1. LaIr3 (space group R-3m), +1% [1-100] uniaxial strain: vdW-DF-cx (remark: doubtful: the cells may differ in a second way, such as a distortion that only some of them made, so their differences needn't come from the stated change) electronic density of states near the Fermi level (within about 0.4 eV) 0.889 states/eV per atom
2. 3R-CuInO2, (10-10) plane strained biaxially by +1%: r²SCAN (remark: doubtful) hole effective mass mh* harmonically averaged over directions 2.281 mₑ
3. Sc10CrBi5 (space group I422): GGA-PBE enthalpy of formation -0.43 eV atom⁻¹
4. AlGa3O6 (space group R3), (0001) plane strained biaxially by +1.5%: r²SCAN+D3(BJ) hole effective mass mh* harmonically averaged over directions 1.630 mₑ
5. ScB4N5 (space group R3m): WC (remark: doubtful: it includes the strain energy of another functional's geometry) enthalpy of formation -1.25 eV atom⁻¹
6. CdZnBr4, free-standing 2D crystal, fixed CdZnCl4 cell: HSE electron affinity (EA) 2.79 eV
7. SnSSe, free-standing 2D crystal: GGA-PBE (remark: doubtful) valence band maximum below the vacuum level 6.00 eV
8. Na4AuCuP2 (space group C2/m), (100) plane strained biaxially by -1.5%: SevenNet-0 (machine-learned potential) E_strain 1.521 meV atom⁻¹, average in-plane stress (tensile positive) -0.823 GPa